We ran transition-state theory on RPBE with PBEsol's prefactor on an adsorbed Ir monomer at a type-B step (triangular microfacet) on Pt(111) (remark: the same calculation in r2SCAN+rVV10 missed its lab check on barriers; functionals disagree on its spin) and found that its k_edge per path for hopping along the step foot (T = 25 °C) is 6.6 s⁻¹, its k_edge per path for hopping along the step foot (T = 100 °C) is 1300 s⁻¹, its k_edge per path for hopping along the step foot (T = 250 °C) is 530000 s⁻¹ and its k_edge per path for hopping along the step foot (T = 400 °C) is 1.5e+07 s⁻¹. We ran HISS on a near-interface Ga vacancy, Al2O3 on As-terminated (001) In0.5Ga0.5As (site 5.4 Å inside In0.5Ga0.5As from interface 1, where the upper (001) face of In0.5Ga0.5As, terminated by As, meets Al2O3, with 4 As nearest neighbours) (remark: one site in one model; a metastable level in HSE06; not converged with the cell's size; the same calculation in HSE06 missed its lab check) and found that its -1/-2 trap level above the In0.5Ga0.5As valence band edge is 0.70 eV.